Computed values

Q: What does vdW-DF2 give for an indium dopant on a magnesium site (InMg) in MgTi2Sn (P4/mmm, tetragonal) (1 in every 8 substituted) (remark: doubtful: it includes the strain energy of another functional's geometry)?
A: The substitution energy is 0.41 eV.

Task: estimate the DFT-LDA result for Cl substituting for Se (site 2 of 2) in La4SbSe3 (Pmmm) (1 in 12) (remark: doubtful: it includes the strain energy of another functional's geometry).
Answer: substitution energy 0.50 eV

Task: estimate the DFT (PBEsol) result for a sulfur dopant on an antimony site (SSb) in LiMnSb (P4/nmm, tetragonal) (1 in every 8 substituted).
Answer: substitution energy -1.10 eV

Task: estimate the PBEsol+D3(BJ) result for a germanium dopant on a gallium site (GeGa) in Ag6ZnGa (P4/mmm, tetragonal) (1 in every 4 substituted) (remark: doubtful: it includes the strain energy of another functional's geometry).
Answer: substitution energy 0.50 eV

Task: estimate the HSE06 hybrid DFT result for Bi substituting for Pb (next to 6 Te) in Pb5STe4 (C2/m) (1 in 15).
Answer: substitution energy 1.16 eV

Q: What does optPBE-vdW give for a platinum dopant on a nickel site (PtNi) in Sc4Ni2ZnGa (R-3m, rhombohedral) (1 in every 8 substituted) (remark: doubtful: it includes the strain energy of another functional's geometry)?
A: The substitution energy is -1.57 eV.

Task: estimate the HSE06 hybrid DFT result for a zirconium dopant on a titanium site (ZrTi) in Ti2NbSi2 (P4/mbm, tetragonal) (1 in every 12 substituted) (remark: doubtful: it includes the strain energy of another functional's geometry).
Answer: substitution energy 0.01 eV

Q: What does vdW-DF2 give for an arsenic dopant on a germanium site (AsGe) (next to 4 Sn) in Sn5Ge7 (P3, trigonal) (1 in every 21 substituted) (remark: doubtful: it includes the strain energy of another functional's geometry)?
A: The substitution energy is -0.06 eV.

Q: What does DFT (PBEsol) give for an oxygen dopant on a nitrogen site (ON) (next to 3 Cr and 3 Ti) in CrTi2ZrN4 (R3m, rhombohedral) (1 in every 16 substituted)?
A: The substitution energy is -1.69 eV.

Task: estimate the HSE06 hybrid DFT result for As substituting for Te in Fr2ZnTe2 (C2/c) (1 in 12).
Answer: substitution energy 2.00 eV

Task: estimate the r²SCAN+rVV10 result for a zinc dopant on a nickel site (ZnNi) in Heusler LiNi2Ge (1 in every 16 substituted).
Answer: substitution energy 0.57 eV

Task: estimate the r²SCAN+D3(BJ)-ATM+SOC result for an indium dopant on a zinc site (InZn) in Ba3Pd4Zn4 (I-42m, tetragonal) (1 in every 12 substituted) (remark: doubtful: it includes the strain energy of another functional's geometry).
Answer: substitution energy -0.32 eV

Q: What does DFT-LDA give for a lead dopant on an indium site (PbIn) (site 3 of 3) in In6AlPSb6 (P1, triclinic) (1 in every 12 substituted) (remark: doubtful: it includes the strain energy of another functional's geometry)?
A: The substitution energy is 0.87 eV.

Q: What does r²SCAN+SOC give for a germanium dopant on a phosphorus site (GeP) in NaCl-type indium phosphide (1 in every 16 substituted) (remark: doubtful: it includes the strain energy of another functional's geometry)?
A: The substitution energy is 0.86 eV.

Task: estimate the MACE-MPA-0 (machine-learned potential) result for Al substituting for Ti in a sheet of HfTi2Te6 (1 in 8).
Answer: substitution energy 1.59 eV

Q: What does DFT-LDA give for an iodine dopant on a tellurium site (ITe) (4-fold site) in CsAlTe2 (C2, monoclinic) (1 in every 16 substituted) (remark: doubtful: it includes the strain energy of another functional's geometry)?
A: The substitution energy is 0.25 eV.